Simulation summary

RPBE//rev-vdW-DF2 gives the reaction acac* → CH3C(O)CC(CH3)O* + H* on Mo(110) (acac: acetylacetonate) a transition-state energy relative to the adsorbed reactant of 0.58 eV.